HSE06 ΔSCF on r²SCAN+rVV10 geometries run on bare monoclinic HfO2(001), F atom (in C5HF6O2; bonded to C; F-C 1.32 Å; one of 2 alike) of reacted hexafluoroacetylacetone (enol) (split into C5HF6O2 (on Hf and O) and H (on O)), coverage 0.95 per nm² (remark: not checked against measurements; the surface is metastable, as it has a lower form; other products may be lower) finished: core-level F 1s binding-energy shift (relative to F bonded to C in gaseous Hhfac, F-C 1.35 Å) = -1.09 eV